DFT results

We ran r2SCAN meta-GGA on a neutral Pd monovacancy (V_Pd) in AlPd2MgLa (#129) and found that its vacancy-induced change in total magnetic moment is 0.00 μ_B.
When interstitial O (O_i) in Co2NdBaO5 (#47) is calculated with r2SCAN meta-GGA (remark: 4f moments left out), the binding energy for single-O insertion is 2.25 eV, the volume change on inserting one O atom is 5.1 Å^3, the change in the cell's net magnetic moment due to a single oxygen interstitial is -1.53 μ_B and the magnitude of ΔV on incorporation of one O atom is 5.08 Å^3.
When RuO3 (#182) is calculated with r2SCAN meta-GGA, the heat of formation is -0.8 eV/atom.
When the (10-11) face of Al3PtZr2 (#166) is calculated with r2SCAN meta-GGA, the surface energy γ is 1.9 J m⁻².